| Formula | Case | Method | Remark | ΔE_rxn per pair of charges added to the faces (clean-slab reference, H₂O consumed, exothermic if negative) [eV] |
|---|---|---|---|---|
| polar o-phase (Pca21) HfO₂ (001) film with 6 layers of metal ions and vacuum on both sides | polar axis c, at -3% biaxial strain, with 1 × (OH⁻ added on the positive face and H⁺ added on the negative face) per 25 Å² cell | LDA on r²SCAN+rVV10 geometries | not checked against measurements; rough, as the bare film leaves this phase | -1.246 |